DFT results

formula & symmetry & system & functional & remark & result & lab value \\
\hline
Au1 Cd2 Ga1 Se4 & I$\bar{4}$2m, tetragonal & - & PBEsol & - & enthalpy of formation -0.43 eV atom⁻¹ & - \\
As1 Cu3 Se4 & I$\bar{4}$2m, tetragonal & (110)-plane biaxial strain: +1.5% & HSE06 & - & calculated bandgap energy 0.00 eV & unstrained As1 Cu3 Se4 (I-42m): band gap = 0.88 eV (298 K) \\
ZrRuMnAl & F-43m & -1.6% uniaxial strain along [001] & r2SCAN & - & DOS near E$_F$ (about ±0.2 eV) 0.819 states/eV per atom; average electron speed at the Fermi level 2.706 10⁵ m/s; spin polarization near E$_F$ -36.13 %; largest on-site spin moment 3.328 μB & - \\
C1 Lu3 Tl1 & Pm$\bar{3}$m, cubic & - & optB88-vdW & - & enthalpy of formation -0.56 eV atom⁻¹ & - \\
La6IrO12 & R-3 & +3% biaxial strain in the (0001) plane & mBEEF & - & net magnetization 0.16 μB per atom & - \\
S1 Se1 Sn1 & Ima2, orthorhombic & Ima2 atomic arrangement with 71% mixed pairs & PET-OMat-S+D3(BJ) (machine-learned potential) & - & atomic volume 30.3 Å3/atom & - \\
Al1 Ga4 P3 Sb2 & Imm2, orthorhombic & - & SG4 & - & calculated direct band gap 0.432 eV & - \\
As3 In4 N1 & P3m1, trigonal & constrained to the In$_4$NP$_3$ lattice & AM05 & - & DOS near E$_F$ (about ±0.2 eV) 0.084 states/eV per atom & - \\
Se2 Si1 & C2/c, monoclinic & - & PBEsol & - & calculated direct band gap 0.957 eV & - \\
Dy2 O2 Se1 & P$\bar{3}$m1, trigonal & - & HSEsol & - & atomic volume 16.9 Å3/atom & - \\
Co1 Ge2 Ir1 & P2$_1$, monoclinic & [001] axis strained uniaxially by -0.8% & PBEsol & - & atomic volume 13.4 Å3/atom & - \\
K4 Ni1 P2 & R$\bar{3}$m, rhombohedral & - & PET-OMat-S (machine-learned potential) & not the ground state & Hill-averaged shear modulus G$_H$ 8.18 GPa; Young's modulus (Voigt–Reuss–Hill average) 21.30 GPa; elastic modulus C$_{11}$ 31.85 GPa; elastic modulus C$_{12}$ 13.59 GPa; elastic modulus C$_{13}$ 8.10 GPa; elastic modulus C$_{33}$ 38.58 GPa & - \\